{"compound": "AlCoMn2", "space_group": "F-43m, #216", "system": "Au substitutional on Al (Au_Al), on 1 of 8 sublattice sites", "method": "optB88-vdW", "remark": "doubtful: the moment doesn't fit the electron count, so bands are partly filled on this k-mesh", "net spin moment of the cell [μB]": 53.81, "largest spin moment on one atom [μB]": 2.931}
{"compound": "SrHfO3", "space_group": "Pnma", "system": "Mn substituting for Hf, 1 in 8", "method": "WC", "net spin moment of the cell [μB]": 3, "largest spin moment on one atom [μB]": 2.638}
{"compound": "ScUS3", "space_group": "Cmcm, #63", "system": "As substitutional on S (As_S) (site 1 of 2), 16.7% As substitution", "method": "HSE12", "net spin moment of the cell [μB]": 4.878, "largest spin moment on one atom [μB]": 2.337}
{"compound": "GaNaTe2", "space_group": "I-42d, #122", "system": "Bi substitutional on Te (Bi_Te), on 1 of 16 sublattice sites", "method": "PBEsol+D3(BJ)", "net spin moment of the cell [μB]": 0.999, "largest spin moment on one atom [μB]": 0.252}
{"compound": "BaO3", "space_group": "Aea2, #41", "system": "P substitutional on O (P_O) (5-fold site), 4.17% P substitution", "method": "TASK", "net spin moment of the cell [μB]": 1, "largest spin moment on one atom [μB]": 0.246}
{"compound": "RbNiInCl6", "space_group": "P312", "system": "neutral In interstitial, 27-atom cell", "method": "LDA", "net spin moment of the cell [μB]": 5, "largest spin moment on one atom [μB]": 1.281}
{"compound": "CsClF6", "space_group": "R-3, #148", "system": "neutral Li interstitial (Li_i), 24-atom simulation cell", "method": "r2SCAN+D3(BJ)-ATM", "net spin moment of the cell [μB]": 1, "largest spin moment on one atom [μB]": 0.440}
{"compound": "ordered AlP0.25As0.75", "space_group": "P-4m2, #115", "system": "Si substitutional on P (Si_P), on 1 of 4 sublattice sites", "method": "r2SCAN0", "remark": "doubtful", "net spin moment of the cell [μB]": 1}
{"compound": "SrBi2O4", "space_group": "C2/m", "system": "Na substituting for Sr, 1 in 4", "method": "PBEsol+SOC", "net spin moment of the cell [μB]": 0.997, "largest spin moment on one atom [μB]": 0.296, "largest orbital moment on one atom, in size [μB]": 0.007}
{"compound": "ordered MnClBr0.5I0.5", "space_group": "Cm, #8", "system": "Cu substitutional on Mn (Cu_Mn) (next to 3 Br and 3 Cl), on 1 of 8 sublattice sites", "method": "rVV10", "remark": "doubtful: the moment doesn't fit the electron count, so bands are partly filled on this k-mesh", "net spin moment of the cell [μB]": 4.343, "largest spin moment on one atom [μB]": 4.449}
{"compound": "Ga2Ca2O5", "space_group": "Ima2, #46", "system": "Cd substitutional on Ga (Cd_Ga) (4-fold site), 12.5% Cd substitution", "method": "mTASK", "remark": "doubtful: the moment doesn't fit the electron count, so bands are partly filled on this k-mesh", "net spin moment of the cell [μB]": 0.778, "largest spin moment on one atom [μB]": 0.147}
{"compound": "In3P2O8", "space_group": "I-43d, #220", "system": "Si substitutional on P (Si_P), on 1 of 8 sublattice sites", "method": "mTASK", "net spin moment of the cell [μB]": 1, "largest spin moment on one atom [μB]": 0.065}
{"compound": "InGa7P2As6", "space_group": "Cmm2", "system": "neutral As vacancy (site 2 of 3), 32-atom cell", "method": "r²SCAN", "remark": "doubtful", "net spin moment of the cell [μB]": 0.333, "largest spin moment on one atom [μB]": 0.040}
{"compound": "AlRuNbMg", "space_group": "F-43m, #216", "system": "neutral Al-on-Nb antisite (Al_Nb), 32-atom simulation cell", "method": "r²SCAN", "remark": "doubtful: the moment doesn't fit the electron count, so bands are partly filled on this k-mesh", "net spin moment of the cell [μB]": 0.664, "largest spin moment on one atom [μB]": 0.044}
{"compound": "V6Ni6O19Cl2", "space_group": "P1, #1", "system": "mid pair", "method": "r²SCAN", "remark": "doubtful", "net spin moment of the cell [μB]": 12, "largest spin moment on one atom [μB]": 1.680}
{"compound": "H2CuFe2As2O10", "space_group": "P-1", "system": "neutral O vacancy (next to 1 As and 1 Fe), 34-atom cell", "method": "r²SCAN", "remark": "not the ground state", "net spin moment of the cell [μB]": 22, "largest spin moment on one atom [μB]": 4.038}
{"compound": "magnesium cyanamide", "space_group": "P6_3/mmc, #194", "system": "B substitutional on C (B_C), 25% B substitution", "method": "r²SCAN", "remark": "doubtful: the moment doesn't fit the electron count, so bands are partly filled on this k-mesh", "net spin moment of the cell [μB]": 0.866, "largest spin moment on one atom [μB]": 0.260}
{"compound": "GaAl4P2As3", "space_group": "R3m", "system": "Cd substituting for Ga, 1 in 4", "method": "LDA", "remark": "doubtful: the moment doesn't fit the electron count, so bands are partly filled on this k-mesh", "net spin moment of the cell [μB]": 0.551, "largest spin moment on one atom [μB]": 0.069}
{"compound": "VOF2", "space_group": "Cc", "system": "Cr substituting for V, 1 in 8", "method": "PBEsol", "net spin moment of the cell [μB]": 9, "largest spin moment on one atom [μB]": 2.196}
{"compound": "Ir7Co", "space_group": "Fm-3m", "system": "Cu substituting for Co, 1 in 4", "method": "HSE06", "remark": "doubtful", "net spin moment of the cell [μB]": 10.47}
{"compound": "ZrTl2Br6", "space_group": "C2/m, #12", "system": "Cd substitutional on Tl (Cd_Tl), on 1 of 8 sublattice sites", "method": "PBEsol", "net spin moment of the cell [μB]": 1, "largest spin moment on one atom [μB]": 0.216}
{"compound": "ordered In0.375Ga0.125Al0.5P", "space_group": "Pm, #6", "system": "neutral vacancy on the P sublattice (V_P) (site 2 of 8), 32-atom simulation cell", "method": "r²SCAN", "remark": "doubtful: the moment doesn't fit the electron count, so bands are partly filled on this k-mesh", "net spin moment of the cell [μB]": 0.780, "largest spin moment on one atom [μB]": 0.100}
{"compound": "tetragonal InTe", "space_group": "I4/mcm", "system": "P substituting for Te, 1 in 16", "method": "r²SCAN", "remark": "doubtful", "net spin moment of the cell [μB]": 0.261, "largest spin moment on one atom [μB]": 0.049}
{"compound": "ordered Zr0.75Ti0.25O2", "space_group": "P-43m, #215", "system": "N substitutional on O (N_O) (4-fold site), 3.12% N substitution", "method": "r²SCAN", "net spin moment of the cell [μB]": 1, "largest spin moment on one atom [μB]": 0.492}
{"compound": "B-V2O5", "space_group": "C2/c", "system": "Rh substituting for V, 12.5% Rh", "method": "r2SCAN+rVV10", "net spin moment of the cell [μB]": 2, "largest spin moment on one atom [μB]": 0.774}
{"compound": "MnNiSe2O8", "space_group": "P-3m1", "system": "neutral Se vacancy, 36-atom cell", "method": "optB88-vdW+U", "remark": "not the ground state; doubtful", "net spin moment of the cell [μB]": 15, "largest spin moment on one atom [μB]": 3.969}
{"compound": "Ta4SrO11", "space_group": "P6_322, #182", "system": "Sc substitutional on Ta (Sc_Ta) (site 1 of 2), on 1 of 8 sublattice sites", "method": "r2SCAN+rVV10", "net spin moment of the cell [μB]": 2, "largest spin moment on one atom [μB]": 0.152}
{"compound": "wolframite indium tantalate", "space_group": "P2/c, #13", "system": "P substitutional on O (P_O) (next to 1 In and 2 Ta), 3.12% P substitution", "method": "N12", "net spin moment of the cell [μB]": 1, "largest spin moment on one atom [μB]": 0.320}
{"compound": "MnAt2", "space_group": "C2/m, #12", "system": "neutral Mn-on-At antisite (Mn_At), 36-atom simulation cell", "method": "r2SCAN+rVV10", "net spin moment of the cell [μB]": 4, "largest spin moment on one atom [μB]": 4.643}
{"compound": "Cd2GeAs4", "space_group": "Pnma, #62", "system": "vanadium substitutional on Cd, on 1 of 8 sublattice sites", "method": "PBEsol", "remark": "doubtful: the moment doesn't fit the electron count, so bands are partly filled on this k-mesh", "net spin moment of the cell [μB]": 2.89, "largest spin moment on one atom [μB]": 2.098}
{"compound": "Cs2SiS3", "space_group": "C2/m, #12", "system": "neutral vacancy on the Si sublattice (V_Si), 36-atom simulation cell", "method": "PBEsol", "net spin moment of the cell [μB]": 2, "largest spin moment on one atom [μB]": 0.454}
{"compound": "HgK2Te2", "space_group": "Ibam, #72", "system": "Sb substitutional on Te (Sb_Te), on 1 of 12 sublattice sites", "method": "r2SCAN+rVV10", "net spin moment of the cell [μB]": 1, "largest spin moment on one atom [μB]": 0.398}